## elementary step CH₂CHCH(CH₂)O* + * → CH₂CHCHCH₂* + O* on Mo(110)
rev-vdW-DF2 results
remark: not checked against measurements
reaction energy E_rxn, non-interacting separate adsorbates: -1.90 eV

## hcp Ru(0001) roughened by 0.75 monolayer of its own atoms on random lattice sites, mean of 2 samples, 101 Å² surface cell
PBEsol + Boltzmann transport results
remark: the same calculation in r2SCAN missed its lab check
diffuse scattering fraction 1 - p (0 for specular scattering): 0.741
thickness-normalized surface resistivity contribution, Δρ·t per surface, thick film: 5.33 μΩ cm nm

## m-hafnia, fluorine on the oxygen site complexed with hydrogen in an interstitial position (F_O–Hᵢ), on O bonded to 4 Hf at 2.20 Å on average, magnetization 1 μB per cell at charge -1 and 0 μB per cell at charge -2, not the lowest-energy form at charge -1
hybrid DFT (HSE06) results
remark: it has rearranged away from the named sites; one charge is never the lowest (negative U); such values missed their lab check
structural relaxation energy of the q = -1 state from the atomic positions of the q = -2 state: 0.97 eV
Huang–Rhys factor S for relaxation in charge state -1 from the geometry of charge state -2: 30
effective phonon energy ħΩ in charge state -1, along the -1/-2 configuration coordinate: 25 meV
structural relaxation energy of the q = -2 state from the atomic positions of the q = -1 state: 0.83 eV
Huang–Rhys factor S for relaxation in charge state -2 from the geometry of charge state -1: 24
effective phonon energy ħΩ in charge state -2, along the -1/-2 configuration coordinate: 26 meV

## bare TiN(100), MoO2Cl2 adsorbed on a full inhibitor layer of pyridine (bound by pyridine → C5H4N* + ½ H2; 4.5 per nm²), less one molecule per cell,, 1.78 nm² cell
r2SCAN+rVV10 results
remark: the adsorbed precursor is ionized, so this holds only at about one per cell
closest approach of the molecule's O to any inhibitor H atom: 2.25 angstrom
precursor Mo height above the top non-hydrogen atom of the undisturbed layer: 1.4 angstrom
Bader net charge of the adsorbate: -0.74 e

## bare AlN (10-10) substrate, surface N atom (bonded to 3 Al, and to Si of the adsorbate; level with the adsorbate-free surface's top heavy atom) beside reacted SiH4 (split into SiH3 (on N) and H (on Al)), at a coverage of 1.08/nm²
r2SCAN+rVV10 results
remark: other products may be lower
shortest N–Al bond: 1.91 angstrom
d_max(N–Al): 1.96 angstrom
N–Si bond length to the adsorbate: 1.72 angstrom

## first intermediate in the aqueous cleavage of the Si-N bond of SiF2-NH in the ring SiF2NH(SiH2NH)2 (a cluster model of silicon nitride) by HF, 3 further explicit waters, etchant at 1 mol/L, associative path; at this point: adduct
ωB97M-V/SMD//B3LYP-D4 results
bond order (Wiberg) of the Si–N linkage to the departing fragment: 0.71
q_IAO(central Si): 1.92 e
IAO atomic charge on the departing N atom: -1.19 e

## Si₀.₅Ge₀.₅(100)-(2×1), with one Cl on each dimer atom, etch step (*Ge)(*Si)SiCl2 → the surface without it + SiCl2(g) (SiCl2 leaving; once the site has reacted with 1 HCl), periodic surface cell, 1.22 nm² in area
rev-vdW-DF2//r2SCAN+rVV10 results
remark: r2SCAN+rVV10 missed its lab check on desorption; includes the strain of a crowded layer; one random arrangement of the alloy
reaction energy to the separated products: 2.28 eV

## beta-Si₃N₄ (0001) surface, 6.0 NH₂/nm² + 6.0 NH/nm², reaction N-ZrCl3* + NH3 → N-ZrCl2(NH2)* + HCl (co-reactant's ligand exchange; following N-H* + ZrCl4 → N-ZrCl3* + HCl; the grafted Zr is bonded to one N and three NH2 of the surface), slab model with a 1.50 nm² lateral cell
RPBE//r2SCAN+rVV10 results
remark: not checked against measurements
E_ads before reaction (negative = bound): -0.20 eV
reaction energy from separated reactants to separated products: 1.27 eV
reaction energy at the most stable site found, from separated reactants to separated products: 1.21 eV
reaction energy from separated reactants to adsorbed products, before desorption: 1.06 eV
desorption energy E_des (gaseous product): 0.20 eV